Relaxed structures from a DFT study of the reaction H2O(g) → OH* + H* (dissociative adsorption; OH goes to the Ga atom and H to the As atom) at two bonded surface atoms (bare Ga and bare As) on clean GaAs(111)A-2×2

They can include metastable forms and reference structures, such as a clean host or a free molecule. Learned potentials proposed many of the starting structures, and made any amorphous part.

A slab (As48Ga45H11O), relaxed in r2SCAN+rVV10 with the first 33 atoms held:
105
Lattice="13.834 0 0 6.917 11.9806 0 0 0 27.5" pbc="T T F"
H 6.917 0 6
H 3.458 1.997 6
H 10.375 1.997 6
H 13.834 3.994 6
H 3.459 5.99 6
H 10.376 5.99 6
H 6.917 7.987 6
H 10.376 9.984 6
H 17.293 9.984 6
As 0 0 7.53
As 6.917 0 7.53
As 3.458 1.997 7.53
As 10.375 1.997 7.53
As 6.917 3.994 7.53
As 13.834 3.994 7.53
As 3.459 5.99 7.53
As 10.376 5.99 7.53
As 6.917 7.987 7.53
As 13.834 7.987 7.53
As 10.376 9.984 7.53
As 17.293 9.984 7.53
Ga 2.306 0 8.345
Ga 9.223 0 8.345
Ga 5.764 1.997 8.345
Ga 12.681 1.997 8.345
Ga 2.306 3.994 8.345
Ga 9.223 3.994 8.345
Ga 5.764 5.99 8.345
Ga 12.681 5.99 8.345
Ga 9.223 7.987 8.345
Ga 16.14 7.987 8.345
Ga 5.764 9.984 8.345
Ga 12.681 9.984 8.345
As 2.361 0.001 10.794
As 9.221 0.001 10.767
As 5.737 1.95 10.795
As 12.653 2.044 10.793
As 2.305 3.993 10.767
As 9.276 3.994 10.795
As 12.654 5.944 10.795
As 5.737 6.036 10.794
As 9.222 7.988 10.766
As 16.195 7.987 10.793
As 5.737 9.938 10.795
As 12.654 10.032 10.794
Ga 11.546 0 11.564
Ga 8.059 2.014 11.566
Ga 14.975 1.98 11.562
Ga 4.631 3.993 11.566
Ga 8.061 5.974 11.563
Ga 14.978 6.007 11.563
Ga 11.548 7.988 11.563
Ga 8.061 10.002 11.563
Ga 14.978 9.965 11.561
Ga 4.612 0 11.726
Ga 11.528 3.993 11.72
Ga 4.612 7.986 11.72
As 11.512 0.001 14.017
As 1.162 2.01 14.012
As 8.074 1.982 14.02
As 4.595 3.989 14.02
As 8.076 6.002 14.015
As 14.995 5.977 14.017
As 11.514 7.99 14.016
As 8.079 9.974 14.016
As 14.993 9.998 14.011
As 4.612 0.002 14.143
As 11.528 3.994 14.139
As 4.611 7.987 14.138
Ga 13.834 0.003 14.793
Ga 6.916 3.992 14.797
Ga 13.836 7.989 14.793
Ga 3.443 2.015 14.931
Ga 10.359 1.976 14.922
Ga 13.86 3.991 14.92
Ga 3.448 5.966 14.922
Ga 10.364 6.014 14.918
Ga 6.944 7.988 14.918
Ga 10.364 9.964 14.927
Ga 17.277 10.005 14.919
Ga 13.858 11.976 14.93
As 13.831 0.005 17.293
As 6.916 3.998 17.289
As 13.834 7.99 17.293
Ga 2.482 0.004 17.441
As 10.228 1.76 17.415
As 3.304 2.247 17.397
Ga 12.594 2.156 17.436
Ga 9.398 4.01 17.429
As 14.128 3.999 17.409
As 3.322 5.746 17.415
Ga 12.595 5.838 17.43
Ga 5.688 6.153 17.429
As 10.235 6.253 17.405
As 7.215 7.999 17.406
Ga 16.317 7.992 17.437
As 10.229 9.735 17.416
Ga 19.509 9.834 17.43
Ga 12.594 10.14 17.44
As 17.148 10.24 17.408
As 14.128 11.973 17.395
Ga 5.668 1.831 17.606
O 5.75 1.944 19.834
H 6.679 1.958 20.097
H 5.379 2.792 20.11

A slab (As48Ga45H11O), relaxed in r2SCAN+rVV10 with the first 33 atoms held:
105
Lattice="13.834 0 0 6.917 11.9806 0 0 0 27.5" pbc="T T F"
H 6.917 0 6
H 3.458 1.997 6
H 10.375 1.997 6
H 13.834 3.994 6
H 3.459 5.99 6
H 10.376 5.99 6
H 6.917 7.987 6
H 10.376 9.984 6
H 17.293 9.984 6
As 0 0 7.53
As 6.917 0 7.53
As 3.458 1.997 7.53
As 10.375 1.997 7.53
As 6.917 3.994 7.53
As 13.834 3.994 7.53
As 3.459 5.99 7.53
As 10.376 5.99 7.53
As 6.917 7.987 7.53
As 13.834 7.987 7.53
As 10.376 9.984 7.53
As 17.293 9.984 7.53
Ga 2.306 0 8.345
Ga 9.223 0 8.345
Ga 5.764 1.997 8.345
Ga 12.681 1.997 8.345
Ga 2.306 3.994 8.345
Ga 9.223 3.994 8.345
Ga 5.764 5.99 8.345
Ga 12.681 5.99 8.345
Ga 9.223 7.987 8.345
Ga 16.14 7.987 8.345
Ga 5.764 9.984 8.345
Ga 12.681 9.984 8.345
As 2.359 0.001 10.795
As 9.223 0.002 10.766
As 5.738 1.95 10.795
As 12.653 2.044 10.794
As 2.305 3.994 10.766
As 9.277 3.994 10.796
As 12.653 5.943 10.794
As 5.738 6.036 10.795
As 9.223 7.987 10.766
As 16.194 7.988 10.795
As 5.737 9.936 10.793
As 12.655 10.032 10.793
Ga 1.142 1.981 11.563
Ga 8.061 2.014 11.568
Ga 4.63 3.993 11.563
Ga 8.061 5.973 11.567
Ga 14.976 6.007 11.562
Ga 11.549 7.988 11.561
Ga 8.06 10 11.563
Ga 14.978 9.969 11.562
Ga 18.465 11.979 11.561
Ga 4.612 0 11.721
Ga 11.528 3.993 11.724
Ga 4.612 7.986 11.721
As 11.513 0.001 14.012
As 1.16 2.01 14.016
As 8.079 1.987 14.022
As 4.599 3.994 14.014
As 8.078 6.001 14.021
As 14.994 5.979 14.016
As 11.513 7.988 14.011
As 8.077 9.969 14.016
As 14.994 9.999 14.016
As 4.612 0.001 14.138
As 11.527 3.994 14.143
As 4.611 7.987 14.138
Ga 6.917 3.994 14.806
Ga 13.832 7.99 14.791
Ga 6.915 11.979 14.791
Ga 6.943 0.003 14.925
Ga 3.447 2.02 14.921
Ga 10.367 1.974 14.927
Ga 13.859 3.994 14.922
Ga 3.446 5.967 14.921
Ga 10.366 6.014 14.923
Ga 6.942 7.984 14.925
Ga 10.364 9.961 14.92
Ga 17.281 10.006 14.919
As 13.829 0 17.291
As 6.9 3.997 17.29
As 13.829 7.993 17.291
Ga 2.479 -0.001 17.43
As 7.199 0.007 17.415
As 10.232 1.743 17.398
Ga 5.665 1.85 17.442
Ga 12.589 2.15 17.426
As 3.303 2.249 17.408
As 14.123 3.996 17.415
As 17.134 5.738 17.408
Ga 12.59 5.84 17.426
Ga 5.663 6.14 17.441
As 10.234 6.244 17.394
As 7.198 7.985 17.415
Ga 16.313 7.988 17.43
As 10.222 9.731 17.408
Ga 19.503 9.829 17.434
Ga 12.585 10.141 17.434
As 17.141 10.236 17.407
Ga 9.373 3.992 17.606
O 9.334 4.002 19.842
H 9.889 3.266 20.133
H 9.783 4.811 20.119
